DFT results

compound, space group, case, method, remark, result
low-density amorphous structure of InGaZnO4 at 4.75 grams per cubic centimetre, -, "O atom (bonded to 1 Ga and 2 Zn; 2.85 Å from the defect) at an O vacancy holding one H (charge -1; as H on metal; the missing O was bonded to 1 In, 1 Ga and 1 Zn; nearest metals Zn at 1.6 Å, Ga at 2.0 Å, In at 2.5 Å, Ga at 3.2 Å and Zn at 3.7 Å)", HSE06 on r2SCAN geometries, "such values missed their lab check; a learned potential made the glass; metals trap two of the electrons, and in HSE06 such forms are almost never as stable as charge +1", NQCC C_Q for ¹⁷O 4.39 MHz
α-quartz silica, "P3221, No. 154", "Be_Si, net spin 0 μB at charge 0 and 1 μB at charge -1", HSE06, the spin is unsure, mass-weighted atomic displacement between the relaxed 0 and -1 charge states 6.62 amu^½ Å; peak atomic displacement for the 0/-1 charge-state pair 0.72 Å